First-principles data

Task: estimate the r²SCAN result for scheelite-type SmAsO₄.
Answer: mean on site force constant (Sm) 218 N/m, mean on site force constant (As) 753 N/m and mean on site force constant (O) 260 N/m